Simulation summary

## Ga$_2$O$_3$ in the amorphous state, Ga atom (bonded to 6 O; to 5 O without the defect; 3.98 Å from the defect) at an O vacancy with one H 2.3 Å away (charge -1; as H on metal; the missing O was bonded to 3 Ga; the metals nearest to the vacant site are Ga at 1.0 Å, Ga at 1.7 Å, Ga at 3.0 Å, Ga at 3.5 Å and Ga at 3.6 Å)
HSE06 on r2SCAN geometries results
remark: such values missed their lab check; a learned potential made the glass; metals trap two of the electrons; includes a lasting rearrangement of the glass
quadrupole coupling C_Q of ⁷¹Ga: 16.4 MHz

## ZnO:Na,In (4.17 and 4.17 cat%, respectively), layered hexagonal structure with the layers fixed flat, unstressed, disorder represented by a single Zn$_{44}$Na$_2$In$_2$O$_{48}$ quasirandom cell
r²SCAN results
remark: not checked against measurements
energy relative to the wurtzite phase: 96.0 meV per formula unit

## OH adsorbed on Ru/Si-terminated CsCl-type RuSi(110) precovered with 12.3 Si per nm², 0.97 nm² cell
r2SCAN+rVV10//rev-vdW-DF2 results
remark: the same calculation in rev-vdW-DF2 missed its lab check on clean surfaces
formation energy (against H2O(g) and H2(g)): -1.10 eV
change in adsorption energy from the clean surface (positive if weaker): -0.69 eV

## gaseous SbCl2(py), name: dichloro(pyridine)antimony
ωB97M-V//ωB97X-D3(BJ) results
remark: not checked against measurements
adiabatic ionization energy: 5.96 eV